We ran hybrid DFT (HSE06) on CoIrNiW (Ama2) and found that its calculated bandgap energy is 0.0 eV.
When the point defect Ru_Zr in zirconium(IV) oxide (ZrO2) (P42/nmc) (1-in-16 replacement) is calculated with hybrid DFT (HSE06), the substitution energy E_sub is 8.7 eV.
We ran DFT (PBEsol) on Y2Co3Rh (R-3m) (remark: not the ground state) and found that its theoretical density is 8.305 g/cm³, its average distance from each atom to its closest neighbor is 2.639 Å, its lattice constant a is 4.944 Å, its unit-cell edge length c is 12.96 Å and its mean Co–neighbor distance (6 nearest neighbors) is 2.511 Å.
When the point defect O_N in α-Zr2N2S (1-in-12 replacement) is calculated with hybrid DFT (HSE06), the calculated E_gap (HOMO-LUMO) is 0.000 eV.
We ran DFT (r2SCAN) on the neutral point defect V_Sb (site 1 of 2) in Ga8As5Sb3 (Pmm2) (32-atom supercell, elemental reference states) and found that its energy of formation is 3.0 eV.
We ran MACE-MPA-0 (machine-learned potential) on AlV8Ge2 (C2/m) (remark: without LO-TO splitting) and found that its highest Γ-point phonon frequency is 327 cm-1.
We ran vdW-DF2 on MgBeGe2N4 (Ama2) and found that its hole eff. mass (directional harmonic avg.) is 0.942 m0.
We ran DFT (PBEsol) on MoGaO4F (P4/nmm) and found that its incompressibility is 102 GPa.
We ran DFT (r2SCAN) on the InAu2Th (110) surface (Fm-3m) (12.5-Å-thick slab) and found that its average distance from each atom to its closest neighbor is 3.033 Å, its slab thickness between the outermost nuclei is 10.46 Å and its shortest interatomic distance is 2.978 Å.
We ran LDA+U on the point defect F_Cl (3-fold site) in Mn3Na2Cl8 (R-3m) (1-in-16 replacement) and found that its total spin magnetic moment of the cell is 30 Bohr magnetons and its largest single-site spin moment (m_max) is 4.592 Bohr magnetons.
When the point defect Cu_Co in ZnCo2Ge (P4/mmm) (1-in-16 replacement) is calculated with DFT (r2SCAN), the substitution energy E_sub is -0.3 eV.
We ran DFT-LDA on CoZn2MgF8 (P-1) (remark: doubtful: it includes the strain energy of another functional's geometry) and found that its formation enthalpy is -2.6 eV atom⁻¹.